Computed values

| Crystal | Space group | Functional | Energy of formation [eV per atom] | experimental value |
|---|---|---|---|---|
| monoclinic SrLaO₂(O₂) | No. 8 | DFT (r2SCAN) | -2.53 | - |
| tetragonal BaAl₂Te₄ | No. 125 | r2SCAN+rVV10 | -1.06 | - |
| rhombohedral Ti₂AsTe₂ | No. 166 | r2SCAN+rVV10 | -0.94 | - |
| hexagonal Nb₂Mn₃Os | No. 194 | r2SCAN+rVV10 | -0.17 | - |
| Ti2Mn3Ge | P63/mmc | DFT (r2SCAN) | -0.29 | - |
| CaCd2O3 | Imm2 | r2SCAN+rVV10 | -1.81 | - |
| cubic ZnO | No. 216 | hybrid DFT (HSE06) | -1.53 | ZnO (zincite, P63mc): formation enthalpy = -83.7 kcal/mol (298 K) |
| rhombohedral CaTiAs₂ | No. 166 | DFT (r2SCAN) | -1.19 | - |